Within r²SCAN, monoclinic ordered Cs₀.₅Rb₀.₅KAuSb (space group Pm, no. 6) ((001) in-plane biaxial strain of -0.5%) is found to have an E_strain of 0.073 meV atom⁻¹ and an average in-plane stress (σxx + σyy)/2 (tensile > 0) of -0.063 GPa. Sr3CaN4H2 (space group P1) was studied in GGA-PBEsol, where its bulk modulus B equals 44 GPa. Within HSE, rhombohedral Cd₂Mn₅Te₇ (space group R3m, no. 160) (remark: not the ground state) is found to have a net magnetic moment μ of 1.79 μ_B/atom. Within HLE17, rhombohedral AlBiCdTe (space group R3m, no. 160) is found to have a calculated VBM–CBM gap of 0.22 eV.